DFT results

At the r²SCAN+SOC level, the (001) TaNbGe surface (No. 62) (8.4 Å thin film) shows a DOS within ~0.2 eV of EF of 0.546 states/eV per atom. At the HSE06 level, BaGd2PdO5 (No. 127) shows a largest single-site spin moment (m_max) of 6.918 μ_B. At the r²SCAN+rVV10 level, a neutral N interstitial in Nb8Pd (I4/mmm) (27-atom cell) shows a DOS within ~0.4 eV of EF of 0.808 states/eV per atom. At the HSEsol level, the (100) AuCu2Zn surface (No. 119) (3.8 Å thin film) (remark: doubtful) shows an electron work function of 4.66 eV. At the r²SCAN+rVV10 level, an Ir_Ru center in SrRu2P2 (No. 139) (substituted fraction x = 1/10) shows a substitutional energy of 0.06 eV. At the r²SCAN+SOC level, BaSr2Zn4 (Immm) shows a calculated bandgap energy of 0.00 eV. At the HSE06 level, a Pt_Pd center in SrMgPdSi2 (No. 119) (substituted fraction x = 1/5) shows a DOS within ~0.4 eV of EF of 0.274 states/eV per atom. According to PBEsol, a (100) film of WPt2Ni (about 10 Å thick ({110} on the underlying tetragonal axes), with Mn for the outermost Ni) has an electron work function of 5.11 eV.